Compound; Space group; Functional; Lowest ω_opt(Γ) (< 0 if imaginary) [1/cm]
Ca3Pd2Sn3; No. 12; PET-OMAD-S (machine-learned potential); 35.11